DFT results

We ran HSE06 on an interstitial O atom close to the interface of a-Al₂O₃ with bixbyite-type In₂O₃(001) (2.7 Å deep in amorphous Al₂O₃ measured from interface 2, +2 state with 1 Al, 1 In and 1 O neighbours, -2 state with 2 Al and 2 In neighbours) (remark: one site in one model; a metastable level; includes a wider rearrangement of the stack; the defect moves or rebonds away from this site; not converged with the cell's size; its depth differs with its charge; this method missed its lab check) and found that its charge-transition level (-1/-2) above the valence band edge of bixbyite In₂O₃ is 2.57 eV, its transition level below conduction band of bixbyite In2O3 (-1/-2) is 0.03 eV, its (-1/-2) charge transition level above the VBM of amorphous Al₂O₃ is 2.22 eV and its Ec − E(-1/-2), amorphous Al₂O₃ is 3.22 eV.